Simulation summary

CuBSeS [No. 9], substitutional manganese impurity at the copper site (Mn_{Cu})
functional: r2SCAN with HSE06 band edges
no-phonon line energy for hole trapping by the defect in charge state 0: 1.72 eV
reorganisation energy λ for hole capture by a centre of charge 0: 0.10 eV
free-to-bound emission peak (radiative hole capture, initial q = 0): 1.62 eV
emission FWHM at 300 K for hole capture in charge state 0: 0.17 eV

HgRh2Se4 [Fd-3m], N on Se's site
functional: r2SCAN with HSE06 band edges
ZPL position for electron capture by a center of charge 0: 0.54 eV
relaxation energy for electron capture in charge state 0: 0.08 eV
peak emission energy E_em for electron capture at charge 0 (if radiative): 0.45 eV
emission linewidth at 300 K for electron capture by the 0 charge state: 0.16 eV

Sc₂SrF₈ [No. 12], substitutional thulium impurity at the strontium site (Tm_{Sr})
functional: r2SCAN with HSE06 band edges
remark: further charges may be stable
no-phonon line energy for hole trapping by the defect in charge state 0: 7.25 eV
reorganisation energy λ for hole capture by a centre of charge 0: 0.52 eV
free-to-bound emission peak (radiative hole capture, initial q = 0): 6.73 eV
emission FWHM at 300 K for hole capture in charge state 0: 0.39 eV

4H-SiC [No. 186], substitutional tantalum impurity at the silicon site (Ta_{Si}), Wyckoff site 2a, x = 0, y = 0, z = 0
functional: hybrid DFT (HSE06)
remark: further charges may be stable
no-phonon line energy for hole trapping by the defect in charge state 0: 2.51 eV
reorganisation energy λ for hole capture by a centre of charge 0: 0.39 eV
avg. phonon energy (h⁺ capture at q = 0): 83 meV
lower-bound estimate of the Huang–Rhys parameter S for hole trapping in charge state 0: 4.7
classical energy barrier for hole capture by multiphonon emission at charge 0: 2.83 eV
free-to-bound emission peak (radiative hole capture, initial q = 0): 2.11 eV